With r²SCAN+rVV10, we obtain for the reaction O-H* + AlMe3 → O-AlMe2* + CH4 (first ligand exchange) on Si(111), with one OH on each top Si atom (1.15 nm² cell) a saddle-point distance R(H···C) of the bond formed in the reaction of 1.54 Å, a saddle-point distance R(Al···O) of the bond formed in the reaction of 1.88 Å, a TS bond length of the scissile O-H bond of 1.15 Å, a TS bond length of the scissile Al-C bond of 2.08 Å and a lower bound on the imaginary frequency of the transition state of 1019 cm-1.